Computed values

Task: estimate the PET-OMAD-S (machine-learned potential) result for Sn4Sb3As [Pm-3m].
Answer: B0 58 GPa

Q: What does PET-OMAD-S (machine-learned potential) give for Ga2AlN3 [P3m1, #156]?
A: The B0 is 185 GPa.